| crystal | method | remark | activation barrier relative to the adsorbed reactant [eV] |
|---|---|---|---|
| HCOO(ads) → HCO(ads) + O(ads) on the Ru(0001) surface | optB88-vdW//rev-vdW-DF2 | the same calculation in rev-vdW-DF2 missed its lab check | 0.96 |